First-principles data

compound  symmetry  system  theory  calculated band gap [eV]
tetragonal Ru3Zr2Hf  P4/mmm  uniaxial strain ∥ [001]: -4.5%  HSE06 hybrid DFT  0.0
BaAg2O2  I41/amd  -  optB86b-vdW  1.9